r2SCAN-D4//ωB97X-D3(BJ) predicts that the gas-phase dissociative ionization e⁻ + TaF5(NCMe) → TaF5⁺ + MeCN + 2 e⁻ (NCMe: acetonitrile) (remark: not checked against measurements) has a thermochemical threshold Eth(0 K) of 14.29 eV.
B2GP-PLYP-D3(BJ)//ωB97X-D3(BJ) predicts that dissociative ionization of gaseous CF3CH2CHF2 into CF3CH2CHF + F⁺ + 2 e⁻ by electron impact (parent molecule: 1,1,1,3,3-pentafluoropropane) (remark: this method's mean absolute error is over its lab check's limit) has a thermochemical threshold Eth(0 K) of 22.36 eV.
r2SCAN-D4//ωB97X-D3(BJ) gives dissociative attachment of an electron to an isolated Si(NC4H8) molecule yielding NC4H8⁻ and atomic Si (ligand: pyrrolidino) (remark: not checked against measurements) a thermochemical threshold Eth(0 K) of 3.28 eV.
PBE0-D3(BJ)//ωB97X-D3(BJ) gives electron attachment to an isolated Sn(SiH3)4 molecule with dissociation into neutral Sn(SiH3)3 and the SiH3⁻ anion (remark: not checked against measurements) a thermochemical threshold Eth(0 K) of 1.37 eV.
PBE0-D3(BJ)//ωB97X-D3(BJ) predicts that the gas-phase dissociative ionization e⁻ + WCl5(NH2) → WCl4(NH2)⁺ + Cl + 2 e⁻ (remark: not checked against measurements) has a thermochemical threshold Eth(0 K) of 10.23 eV.
r2SCAN-D4//ωB97X-D3(BJ) predicts that the dissociative (e,2e) ionization of gas-phase RhH(PF3)3 to PF3⁺ and neutral RhH(PF3)2 (remark: not checked against measurements) has a thermochemical threshold Eth(0 K) of 12.88 eV.
CCSD(T)//ωB97X-D3(BJ) gives dissociative electron ionisation of an isolated SiCl2(OH)2 molecule into SiCl(OH)2⁺, atomic chlorine and 2 outgoing electrons (remark: not checked against measurements) a thermochemical threshold Eth(0 K) of 12.06 eV.
ωB97M-V//ωB97X-D3(BJ) gives the PtBr2⁻ + CO channel of dissociative attachment to PtBr2(CO) in the gas phase (remark: not checked against measurements) a thermochemical threshold Eth(0 K) of -2.14 eV.
B2GP-PLYP-D3(BJ)//ωB97X-D3(BJ) gives the gas-phase ion-pair formation e⁻ + nPrNH2 → C2H5⁻ + CH2NH2⁺ + e⁻ (parent molecule: propylamine) (remark: not checked against measurements) a thermochemical threshold Eth(0 K) of 9.90 eV.
CCSD(T)//ωB97X-D3(BJ) predicts that the dipolar dissociation (DD) channel e⁻ + RuH2F2 → H⁻ + [RuHF2]⁺ + e⁻ (gas phase) (remark: not checked against measurements) has a thermochemical threshold Eth(0 K) of 12.34 eV.
ωB97M-V//ωB97X-D3(BJ) gives the gas-phase DEA reaction BF(OH2) + e⁻ → B(OH2) + F⁻ (remark: not checked against measurements; the neutral has a lower form) a thermochemical threshold Eth(0 K) of 4.37 eV.
CCSD(T)//ωB97X-D3(BJ) gives the gas-phase DEA reaction GeHFCl2 + e⁻ → GeHCl2⁻ + F (remark: not checked against measurements) a thermochemical threshold Eth(0 K) of 2.35 eV.
ωB97M-V//ωB97X-D3(BJ) predicts that the gas-phase dissociative ionization e⁻ + InHEt → InEt + H⁺ + 2 e⁻ (remark: not checked against measurements) has a thermochemical threshold Eth(0 K) of 14.92 eV.
B2GP-PLYP-D3(BJ)//ωB97X-D3(BJ) predicts that the gas-phase dissociative ionization e⁻ + Si2H5(NiPr2) → SiH3SiH2NCH(CH3)2⁺ (rearranged) + iPr + 2 e⁻ (parent molecule: (diisopropylamino)disilane) (remark: not checked against measurements) has a thermochemical threshold Eth(0 K) of 7.93 eV.
ωB97M-V//ωB97X-D3(BJ) gives the gas-phase dissociative ionization e⁻ + SeH(OiPr) → SeH⁺ + OiPr + 2 e⁻ (remark: not checked against measurements) a thermochemical threshold Eth(0 K) of 11.93 eV.
PBE0-D3(BJ)//ωB97X-D3(BJ) gives the gas-phase dissociative electron attachment e⁻ + TaO(NH2)2 → TaO(NH2)⁻ + NH2 (remark: not checked against measurements) a thermochemical threshold Eth(0 K) of 3.66 eV.
ωB97M-V//ωB97X-D3(BJ) predicts that the gas-phase dissociative ionization e⁻ + WCp(NO) → WCp⁺ + NO + 2 e⁻ (remark: not checked against measurements; a ground state's spin is unsure; spin-contaminated) has a thermochemical threshold Eth(0 K) of 9.84 eV.
CCSD(T)//ωB97X-D3(BJ) gives the gas-phase dissociative ionization e⁻ + AlCl(NHMe) → Al(NHMe) + Cl⁺ + 2 e⁻ (remark: not checked against measurements) a thermochemical threshold Eth(0 K) of 16.21 eV.
PBE0-D3(BJ)//ωB97X-D3(BJ) predicts that the gas-phase dissociative electron attachment e⁻ + Ru(EtCp)Me(CO)2 → Ru(EtCp)Me(CO)⁻ + CO (remark: not checked against measurements) has a thermochemical threshold Eth(0 K) of 0.94 eV.
PBE0-D3(BJ)//ωB97X-D3(BJ) predicts that the gas-phase ion-pair formation e⁻ + InMe2(dmp) → InMe(dmp)⁺ + CH3⁻ + e⁻ (dmp: 3-dimethylaminopropyl) (remark: not checked against measurements) has a thermochemical threshold Eth(0 K) of 7.65 eV.
CCSD(T)//ωB97X-D3(BJ) gives dissociative electron ionisation of an isolated MoSCl4 molecule into MoSCl3⁺, atomic chlorine and 2 outgoing electrons (remark: not checked against measurements; some of this molecule's thresholds have a large triples correction) a thermochemical threshold Eth(0 K) of 10.32 eV.
B2GP-PLYP-D3(BJ)//ωB97X-D3(BJ) gives dissociative electron ionisation of an isolated CFCl2 molecule into CFCl⁺, atomic chlorine and 2 outgoing electrons (remark: not checked against measurements) a thermochemical threshold Eth(0 K) of 12.53 eV.
PBE0-D3(BJ)//ωB97X-D3(BJ) gives the gas-phase dissociative ionization e⁻ + FCN → CF + N⁺ + 2 e⁻ (parent molecule: cyanogen fluoride) a thermochemical threshold Eth(0 K) of 21.97 eV.
ωB97M-V//ωB97X-D3(BJ) gives the gas-phase dissociative ionization e⁻ + TeH(OEt) → TeH⁺ + OEt + 2 e⁻ (remark: not checked against measurements; a structure keeps a stray imaginary mode) a thermochemical threshold Eth(0 K) of 10.99 eV.
ωB97M-V//ωB97X-D3(BJ) gives dissociative electron ionisation of an isolated MnCl2 molecule into MnCl⁺, atomic chlorine and 2 outgoing electrons (remark: not checked against measurements) a thermochemical threshold Eth(0 K) of 12.36 eV.
ωB97M-V//ωB97X-D3(BJ) gives the gas-phase dissociative electron attachment e⁻ + ReOBr → ReBr + O⁻ (remark: not checked against measurements; includes a large, rough spin-orbit shift; a ground state's spin is unsure) a thermochemical threshold Eth(0 K) of 5.26 eV.
B2GP-PLYP-D3(BJ)//ωB97X-D3(BJ) predicts that the gas-phase dissociative ionization e⁻ + SMe → CH3 + S⁺ + 2 e⁻ (parent molecule: methanethiyl radical) (remark: not checked against measurements) has a thermochemical threshold Eth(0 K) of 13.27 eV.
B2GP-PLYP-D3(BJ)//ωB97X-D3(BJ) predicts that the gas-phase dissociative electron attachment e⁻ + TiCl3(OPh) → TiCl3 + OPh⁻ (remark: not checked against measurements) has a thermochemical threshold Eth(0 K) of 1.30 eV.
r2SCAN-D4//ωB97X-D3(BJ) predicts that dissociative electron ionisation of an isolated IrOBr2 molecule into IrOBr⁺, atomic bromine and 2 outgoing electrons (remark: not checked against measurements) has a thermochemical threshold Eth(0 K) of 12.53 eV.
PBE0-D3(BJ)//ωB97X-D3(BJ) gives the gas-phase ion-pair formation e⁻ + TeH(OMe) → TeH⁻ + OCH3⁺ (rearranged) + e⁻ (remark: not checked against measurements) a thermochemical threshold Eth(0 K) of 7.24 eV.
B2GP-PLYP-D3(BJ)//ωB97X-D3(BJ) predicts that the gas-phase ion-pair formation e⁻ + BClBr → BCl⁺ + Br⁻ + e⁻ (remark: not checked against measurements) has a thermochemical threshold Eth(0 K) of 9.26 eV.
ωB97M-V//ωB97X-D3(BJ) predicts that the gas-phase dissociative ionization e⁻ + Ni(CO)3(thf) → Ni(CO)2(thf)⁺ + CO + 2 e⁻ (thf: tetrahydrofuran) (remark: not checked against measurements; far from the other functionals; the double hybrid and the other functionals disagree) has a thermochemical threshold Eth(0 K) of 7.07 eV.